Computed values

HfTaPd2Si4 (Pm), +2% biaxial strain in the (100) plane / r2SCAN / DOS within ~0.2 eV of E_F: 0.279 states/eV per atom / strain energy per atom: 8.474 meV per atom / average in-plane stress (σ_xx + σ_yy)/2 (tensile > 0): 4.183 GPa
HfZrCN (P3m1) / PBE / DOS within ~0.2 eV of E_F: 0.318 states/eV per atom / Fermi-surface average of v_F: 5.072 10⁵ m/s
Ba2GaFeO4F2 (I4/mmm), on the lattice of Ba2ScGaO4F2 / PBE (remark: doubtful) / DOS within ~0.2 eV of E_F: 0.269 states/eV per atom / spin polarization near E_F: -62.03 %
Mg₂TlAl (F4̄3m) / PBEsol / DOS within ~0.2 eV of E_F: 0.420 states/eV per atom